crystal, symmetry, case, functional, remark, result, experimental value
ordered In0.75Ga0.25P, No. 215, [110] axis strained uniaxially by -1%, DFT (PBE), -, ρ_calc 4.498 g/cm^3; mean nearest-neighbour (NN) spacing 2.471 angstrom; smallest first-neighbour distance of phosphorus 2.413 angstrom; distance from P to its farthest first-shell neighbor 2.568 angstrom; mean strain normal to the load axis 0.256 %, -
orthorhombic Ca2Si, -, [010] axis strained uniaxially by -2%, DFT (PBEsol), doubtful: the gap is so narrow that the bands may be inverted, me* 0.18 m_0, -
mu-Nb7Co6, -, +4.5% biaxial strain parallel to (0001), DFT (PBE), -, strain component in the direction normal to (0001) -3.322 %, -
ordered SnS1.5Te0.5, No. 156, -1.2% biaxial strain parallel to (0001), PBE+D3(BJ), -, strain component in the direction normal to (0001) 1.063 %, -
Y3Ni6Si2, No. 229, -, DFT (PBE), -, highest spin moment of any atom 0.000 Bohr magnetons, -
In2GaSb3, No. 156, "(10-10) biaxial strain, ε∥ = +4.5%, ε⊥ = 0", DFT (PBEsol), -, "near-Fermi-level density of states (DOS, window half-width ≈ 0.2 eV) 0.053 states/eV per atom; energy relative to the unstrained structure 39.08 meV/atom; average in-plane stress (tensile positive) 3.866 GPa", -
MnTe, No. 194, at a pressure of 4 GPa, DFT (PBEsol), doubtful, "near-Fermi-level density of states (DOS, window half-width ≈ 0.2 eV) 0.549 states/eV per atom", -
CdF2, Fm-3m, on the lattice of HgF2, MACE-MPA-0 (machine-learned potential), -, bulk modulus B0 57 GPa, "unstrained CdF2 (fluorite, Fm-3m): bulk modulus 105.4 GPa (295 K, adiabatic, ultrasonic pulse)"